With DFT (r2SCAN), we obtain for LaVFe11 (Imm2) a mean Bader charge on lanthanum atoms of 1.37 e, a mean Bader charge on vanadium atoms of 0.84 e and a mean Bader charge on iron atoms of -0.20 e. Calculations on Rb2KMnH6 (Fm-3m) with DFT (r2SCAN) yield a mean Bader charge on rubidium atoms of 0.79 e, a mean Bader charge on potassium atoms of 0.79 e, a mean Bader charge on manganese atoms of 1.00 e and a mean Bader charge on hydrogen atoms of -0.56 e.